When As1 Cu1 O4 [I-4, No. 82] is calculated with DFT (r2SCAN), the closest As–O contact distance is 1.70 Å and the closest Cu–O contact distance is 1.83 Å.
When Ag2 Br8 Ce1 Sr1 [P-1, No. 2] is calculated with r²SCAN+rVV10, the closest Ag–Br contact distance is 2.59 Å, the closest Ce–Br contact distance is 2.76 Å and the closest Sr–Br contact distance is 3.00 Å.
We ran DFT (r2SCAN) on Al1 Pd12 Zr3 [P4/mmm, No. 123] and found that its closest Pd–Al contact distance is 2.74 Å, its Pd–Pd nearest-neighbor distance is 2.74 Å and its closest Zr–Pd contact distance is 2.78 Å.
When In3 Mg1 Sr2 [Cm, No. 8] is calculated with DFT (r2SCAN), the closest Mg–In contact distance is 2.93 Å, the In–In nearest-neighbor distance is 2.96 Å and the closest Sr–In contact distance is 3.45 Å.